DFT results

r²SCAN gives Nb5Si3 in P63/mcm a reflectance dip wavelength of 450 nm and a reflectance at the dip of 49 %.

r²SCAN gives cubic V6GeSb in Pm-3, cubic a reflectance dip wavelength of 440 nm and a reflectance at the dip of 57 %.

r²SCAN predicts that WPt2Cu in P4/mmm has a reflectance dip wavelength of 560 nm and a reflectance at the dip of 55 %.

r²SCAN predicts that monoclinic Nb2RhTe4 in C2/m, monoclinic has a reflectance dip wavelength of 650 nm and a reflectance at the dip of 43 %.

r²SCAN gives Sr3Ag4Al2 in C2/m a reflectance dip wavelength of 600 nm and a reflectance at the dip of 62 %.

r²SCAN predicts that orthorhombic Sc2PtAu in Amm2, orthorhombic has a reflectance dip wavelength of 400 nm and a reflectance at the dip of 38 %.

r²SCAN gives hexagonal Nd5Si3C in P6_3/mcm, hexagonal a reflectance dip wavelength of 410 nm and a reflectance at the dip of 36 %.

r²SCAN predicts that rhombohedral Sr3Rh2Cu in R-3c, rhombohedral has a reflectance dip wavelength of 410 nm and a reflectance at the dip of 40 %.

r²SCAN gives hexagonal Ba5Ga5Ge in P-6m2, hexagonal a reflectance dip wavelength of 480 nm and a reflectance at the dip of 46 %.

r²SCAN predicts that Sc3AsTe2 in C2/c has a reflectance dip wavelength of 680 nm and a reflectance at the dip of 22 %.

r²SCAN predicts that orthorhombic Ca2Zn5Ga3 in Ibam, orthorhombic has a reflectance dip wavelength of 410 nm and a reflectance at the dip of 51 %.

r²SCAN predicts that tetragonal Ti3PdO in I4/mcm, tetragonal has a reflectance dip wavelength of 560 nm and a reflectance at the dip of 48 %.